Computed values

crystal & space group & system & functional & remark & result \\
\hline
SiMe4 adsorbed on fluorinated bixbyite In2O3(111), with 3.4 bridging F per nm² & - & coverage 0.56 per nm², reacted: split into SiC3H9 (on O) and CH3 (on O), 1 Si-C bond opened & RPBE-D3//r2SCAN+rVV10 & not checked against measurements; electrons probably enter the slab's conduction band, so it's sensitive to the cell and method; other products may be lower & reactive adsorption energy from the gas (negative if exothermic) -0.39 eV \\
amorphous oxide of In and Ga in the atomic ratio 3:1 & - & O atom (neighbours Ga at 1.94 Å (which has 5 O), In at 2.17 Å (6 O), In at 2.26 Å (5 O), In at 2.26 Å (5 O)), quenched, defect-free, sample ID 8, 1 eV broadening applied, energy calibrant: measured ZnO peak & r2SCAN with a full core hole & not checked against measurements; a learned potential made the glass & peak cross-section of the O K-edge absorption (1st of 4 peaks) 1.10 Mb; peak cross-section of the O K-edge absorption (2nd of 4 peaks) 0.75 Mb; peak cross-section of the O K-edge absorption (3rd of 4 peaks) 0.74 Mb; peak cross-section of the O K-edge absorption (4th of 4 peaks) 0.43 Mb \\
m-zirconium dioxide & - & oxygen self-interstitial, M$_{tot}$ = 1 μ_B at q = +1, M$_{tot}$ = 0 μ_B at q = 0 & HISS & one charge is never the lowest (negative U); such values missed their lab check & vertical emission energy if radiative (electron capture at charge +1) 2.83 eV \\
tantalum & #229 & Ga solute & RPBE on r2SCAN geometries & the same calculation in r2SCAN missed its lab check on differences between solutes & equilibrium activation energy of diffusion by vacancies, from its most stable site 3.40 eV \\
4H-silicon carbide & - & hydrogen-chlorine pair (H$_{\mathrm{i}}$–Cl$_{\mathrm{C}}$), quasi-cubic C site, spin moment 0 μB in charge state +2 and 1 μB in charge state +1 & HISS & other motions may carry the capture; the carrier moves to other atoms on the way, and a lower barrier may exist; such barriers missed their lab check, and real ones can be far lower & Marcus capture barrier (electron capture at charge +2) 0.06 eV \\
a parallel bilayer of CdI2 sliding from AbC AbC to AbC BcA stacking & - & sites lettered from the bottom, anions in capitals & r2SCAN+rVV10 & not checked against measurements & interlayer binding energy (in AbC AbC stacking) 11.68 meV/Å²; sliding barrier (out of AbC AbC stacking) 16.31 meV per unit cell; sliding barrier per area (out of AbC AbC stacking) 1.049 meV/Å²; sliding barrier (out of AbC BcA stacking) 14.75 meV per unit cell; peak interlayer shear stress (out of AbC AbC stacking) 208 MPa \\
osmium & #194 & fluorine at an interstitial site, most favorable position, F 4-fold coordinated by Os, with respect to F in gaseous F$_{2}$ & r2SCAN+rVV10 on rescaled r2SCAN geometries & not checked against measurements & solution energy (without zero-point energy) 4.92 eV; solution energy (with zero-point energy from r2SCAN) 4.99 eV \\
amorphous In-Ga-Zn oxide (In:Ga:Zn = 2:3:1) & - & O atom (bonded to 2 In and 2 Ga; 3.64 Å from the defect) at interstitial H (charge +1; as a hydroxyl; nearest metals In at 2.5 Å, In at 2.6 Å, In at 2.8 Å, In at 2.9 Å and Ga at 3.1 Å) & LAK on r2SCAN geometries & such values missed their lab check; a learned potential made the glass & quadrupole coupling C_Q of ¹⁷O 2.02 MHz \\
MgAl2O4 spinel & Fd-3m & Sb on Al's site & DD-RSH-CAM & - & distance from the Sb atom to its nearest neighbour, O (charge -3) 2.32 Å; displacement of the Sb atom from the lattice site (charge -3) 0.10 Å; distance from the Sb atom to its nearest neighbour, O (charge -4) 2.26 Å; displacement of the Sb atom from the lattice site (charge -4) 0.07 Å \\
amorphous phase of In-Ga-Zn-O with 3:2:1 cation stoichiometry & - & Zn atom (bonded to 4 O; 2.63 Å from the defect) at an O vacancy (charge 0; the missing O was bonded to 1 In, 1 Ga and 1 Zn; nearest metals In at 1.8 Å, Ga at 2.5 Å, Zn at 2.6 Å, Zn at 2.7 Å and In at 3.3 Å) & r2SCAN meta-GGA & such values missed their lab check; a learned potential made the glass; it may ionize in a larger cell & quadrupole coupling C_Q of ⁶⁷Zn -20.3 MHz; field-gradient asymmetry η 0.34 \\
H$_{2}$O(ads) on Ir(211) with an initial acetylacetonate coverage of 1.6 per nm² & - & 1.82 nm² cell, acac: acetylacetonate & r2SCAN+rVV10//rev-vdW-DF2 & the same calculation in rev-vdW-DF2 missed its lab check on clean surfaces; the layer rearranges into a lower form than its reference; the search may have missed a lower arrangement of the layer; the clean surface's cell may differ in width & change in adsorption energy from the clean surface (positive if weaker) -0.10 eV \\
tungsten carbide & #187 & phosphorus interstitial migration, P on the C site with that C atom displaced, slowest direction, along [001] & r2SCAN + harmonic transition-state theory & not checked against measurements; the small cell strains the interstitial, raising its energy; the small cell strains the saddle, raising its energy; the barrier within one plane is at rougher settings; one saddle of the network is mostly a move of host atoms, with an assumed prefactor; one hop wasn't confirmed by a DFT saddle, so a barrier may be higher; most of the impurity would be trapped at vacancies, so a measured diffusivity would be lower & log10 of the diffusivity in m²/s (100 °C) -66.8; log10 of the diffusivity in m²/s (400 °C) -40.1; log10 of the diffusivity in m²/s (800 °C) -27.7; activation energy of diffusion (Arrhenius slope at 400 °C) 4.44 eV; log10 of the diffusion prefactor D0 in m²/s (400 °C) -6.9 \\
bare W(110) & - & ordered monolayer of the thiol C6H6S (R-SH → RS* + ½ H2, R = phenyl), 4.04 molecules per nm², 2 per cell & BEEF-vdW on rev-vdW-DF2 geometries & not checked against measurements; a ring has leant over, and binds through its carbons & reaction energy per molecule (from the uncoated surface and the gas, negative if favourable) -2.06 eV \\
Ru(0001), with a quarter layer of O in hcp hollows (2×2) & - & C atom (in C14H17Ru; bonded to 2 H and C, and to 2 Ru of the surface) of the adsorbed product of the step Ru(EtCp)2 → C14H17Ru* + H* (Ru(EtCp)2 dissociates at a C-H bond of an ethyl's CH3), coverage 0.99 per nm² & r2SCAN ΔSCF on r2SCAN+rVV10 geometries & not checked against measurements; the product may have lower forms & core-level C 1s binding-energy shift (relative to C bonded to H, 2 C and Ru in gaseous Ru(EtCp)2, the lower in binding energy of 2 such, after adding the adsorbate-free surface's work function) -1.06 eV; initial-state part of the C 1s shift (relative to C bonded to H, 2 C and Ru in gaseous Ru(EtCp)2, the lower in binding energy of 2 such, after adding the adsorbate-free surface's work function) 1.39 eV; final-state (screening) part of the C 1s shift (relative to C bonded to H, 2 C and Ru in gaseous Ru(EtCp)2, the lower in binding energy of 2 such, after adding the adsorbate-free surface's work function) -2.45 eV \\
[Mo(C$_{2}$H$_{4}$O$_{7}$P$_{2}$)(H$_{2}$O)$_{4}$]- (solvent: water) & - & octahedral, quartet, ligand bound by 2 phosphoryl O, protonated at alcohol O; ligand, in any protonation state: 1-hydroxyethane-1,1-diphosphonate & B3LYP-D4/C-PCM with 12 explicit outer waters & - & mean bond length from Mo to the ligand's phosphoryl O 2.083 Å; mean bond length from Mo to water 2.163 Å; number of hydrogen bonds donated to the outer waters 5; number of hydrogen bonds accepted from the outer waters 9 \\
amorphous phase of In-Ga-Zn-O with 1:3:6 cation stoichiometry & - & Zn atom (bonded to 4 O at 1.95 to 2.16 Å), pristine, quenched model 5 & r2SCAN meta-GGA & such values missed their lab check; a learned potential made the glass & quadrupole coupling C_Q of ⁶⁷Zn 22.5 MHz; field-gradient asymmetry η 0.45 \\
a-Ru$_{45}$Si$_{30}$O$_{25}$ & - & melt-and-quench method & GGA-PBEsol & its elements have begun to separate, so it may depend on the cell's size; a learned potential made the glass & density of states at the Fermi level 0.56 states/(eV atom) \\
cubic (B1) Al$_{0.75}$Sc$_{0.25}$N with 4.17% cation-site Ca and 4.17% anion-site O substitution & - & zero stress, one Al$_{34}$Sc$_{12}$Ca$_{2}$N$_{46}$O$_{2}$ special quasirandom structure (SQS) & r2SCAN+rVV10 & not checked against measurements & lattice constant a 4.207 Å \\
wurtzite-type AlN(0001) capacitor with Ti-terminated TiN(111) electrodes at zero bias & - & 8 cation planes thick, rock-salt TiN strained to fit the film, abrupt single-domain model, with 1/3 N removed for each outermost cation at its top interface, polarized away from the top interface, at the interface that the polarization points toward & r2SCAN+rVV10 & not checked against measurements; the film reconstructed here & areal density of contacts from the film's Al to the electrode's Ti 36.0 per nm²; shortest length of contacts from the film's Al to the electrode's Ti 2.89 Å; mean length of contacts from the film's Al to the electrode's Ti 2.89 Å \\
substrate-free Hf$_{0.5}$Zr$_{0.5}$O$_{2}$ film with a thickness of 6 cation layers, cut parallel to the (100) plane of the polar Pca21 crystal & - & polarization along c, layer-ordered Hf/Zr, 1×2 surface cell, clean faces, 2 In on Hf sites and 1 O vacancy per 51 Å², dopants in the surface cation layer on the side whose vacuum level was lower in the undoped film & r2SCAN+rVV10 & not checked against measurements; the doped film is only metastable; the k-mesh can miss a band edge & ionisation energy (face with the higher vacuum level before doping) 7.59 eV; ionisation energy (face with the lower vacuum level before doping) 7.23 eV; electron affinity (face with the higher vacuum level before doping) 4.77 eV; electron affinity (face with the lower vacuum level before doping) 4.41 eV; theoretical band gap (counting any surface states) 2.82 eV \\
bare anatase TiO2(101) & - & Cl atom (bonded to Si, and to Ti of the surface; one of 2 alike) of intact adsorbed SiHCl3, coverage 0.86 per nm² & HSE06 ΔSCF on r2SCAN+rVV10 geometries & not checked against measurements; at best metastable, as a reacted form is lower & core-level Cl 2p3/2 binding-energy shift (relative to Cl bonded to Si in gaseous SiHCl3) -0.55 eV \\
α-cristobalite SiO$_{2}$(101) surface with 4.9 single silanol groups per nm² & - & band of the O-H stretch of OH bonded to Hf (one mode per cell) at the reacting site after the step O-HfI3* + H2O → O-HfI2(OH)* + HI (earlier: HfI4 binds at O-H and loses I as HI), 1.6 nm² supercell & r2SCAN+rVV10 & the product may have lower forms & mean length of the stretching bonds 0.962 Å; Cartesian force constant between the bond's two atoms (along the bond) 49.6 eV/Å² \\
amorphous oxide of Ga and Zn in the atomic ratio 1:5 & - & O atom (bonded to 4 Zn at 1.94 to 2.01 Å), pristine, quenched model 6 & HSE06 on r2SCAN geometries & such values missed their lab check; a learned potential made the glass & quadrupole coupling C_Q of ¹⁷O -1.98 MHz \\
magnesium- and titanium-codoped wurtzite AlN, with 8.33% and 8.33% of cation sites occupied, respectively & - & (0001) film, -2% biaxial strain, one Al$_{40}$Mg$_{4}$Ti$_{4}$N$_{48}$ SQS, lowest-barrier unconstrained switching path found, 48 f.u. & r2SCAN+rVV10 & not checked against measurements & switching barrier 88.0 meV per formula unit \\
the reaction Si3H8* → SiH3SiH2SiH2* + H* on Si-terminated TaSi2(10-12) precovered with 7.9 CH3O per nm² & - & 1.53 nm² cell & harmonic transition-state theory on rev-vdW-DF2 & this method missed its lab check on clean surfaces' barriers; the surface itself rearranges; the layer rearranges into a lower form than its reference; an adsorbed state may be short-lived; it may split as it lands; the layer has a lower arrangement that the search missed; counts from the reactant's rearranged layer; the top may be too high, as its layer is in a higher form than the reactant's; the search may have missed a lower arrangement of the layer; may include a further rebuilding of the surface; getting through the layer probably has a higher barrier & log10 of the forward rate constant in s⁻¹ (200 °C) -1.2; log10 of the forward rate constant in s⁻¹ (300 °C) 0.8; log10 of the forward rate constant in s⁻¹ (400 °C) 2.3 \\
clean AlN(10$\bar{1}$0) & - & ordered monolayer of the amine C10H6F17N (R-NH2 → RNH2*, R = 1H,1H,2H,2H-perfluorodecyl), 2-molecule cell, 2.59 molecules/nm² & rev-vdW-DF2 & this kind of calculation missed its lab check; such changes were mostly too negative; protons moved, so the layer isn't quite the equation's product & change in work function on coating (the step in the vacuum level, with no band bending) -0.57 eV \\
Os_Pt in free-standing monolayer 1T-PtS$_{2}$ & - & - & dielectric-dependent range-separated hybrid r2SCAN & such values missed their lab check & transition level above valence band (+1/0) 0.75 eV; transition level below conduction band (+1/0) 2.41 eV; transition level relative to the vacuum level (+1/0) -6.52 eV; transition level above valence band (0/-1) 1.98 eV; transition level below conduction band (0/-1) 1.18 eV; transition level relative to the vacuum level (0/-1) -5.28 eV \\
Pd2Si & P-62m & Re migration by the vacancy mechanism, on Pd's site, paired with a vacancy of Pd & r2SCAN meta-GGA & not checked against measurements & solute-vacancy binding energy (positive if they attract) 0.21 eV \\
hydroxylated alpha-Al$_{2}$O$_{3}$ (0001) surface with 15.3 bridging OH groups per square nanometre & - & reaction O-H* + (O)2SiHCl* → (O)3SiH* + HCl (later ligand exchange; following O-H* + SiHCl3 → O-SiHCl2* + HCl and then O-H* + O-SiHCl2* → (O)2SiHCl* + HCl; the grafted Si is bonded to two O of the surface), surface cell area 1.37 nm² & ωB97M-V//r2SCAN+rVV10 & r2SCAN+rVV10 missed its lab check on barriers; the saddle covers only part of the step & activation barrier (largest rise from a minimum to a saddle) 0.79 eV; overall barrier (largest rise from any state to a later one, desorption included) 0.88 eV \\
diamond (carbon) & - & gold at a substitutional site, M$_{tot}$ = 3 μ_B at q = 0, M$_{tot}$ = 2 μ_B at q = -1 & r2SCAN meta-GGA & such values missed their lab check & emission width at 0 K (hole capture at charge -1) 0.18 eV \\
•N≡Ga2Al dangling bond with an added H, near the interface of Si$_{3}$N$_{4}$ on polar-face Al$_{0.25}$Ga$_{0.75}$N & - & 1.1 Å from the Si$_{3}$N$_{4}$/N-face Al$_{0.25}$Ga$_{0.75}$N(000$\bar{1}$) interface (interface 2), on the Al$_{0.25}$Ga$_{0.75}$N side & HSE06 hybrid DFT & one site in one model; a lower structure may be missing; not checked against measurements & binding energy (positive if bound) relative to a free H atom (charge 0 before and after) 4.88 eV; binding energy (positive if bound) relative to a free H atom (Fermi level at the VBM of Al0.25Ga0.75N) 4.88 eV; binding energy (positive if bound) relative to a free H atom (Fermi level at mid-gap of Al0.25Ga0.75N) 4.54 eV; binding energy (positive if bound) relative to a free H atom (Fermi level at the CBM of Al0.25Ga0.75N) 2.68 eV \\
amorphous In-Ga oxide (In:Ga = 2:1) & - & O atom (neighbours Ga at 1.86 Å (which has 4 O), Ga at 1.92 Å (4 O), Ga at 1.95 Å (5 O)), defect-free, quenched sample 1, 1 eV broadening, energy scale calibrated to ZnO's measured peak & r2SCAN with a full core hole & not checked against measurements; a learned potential made the glass & peak cross-section of the O K-edge absorption (the only peak) 1.64 Mb \\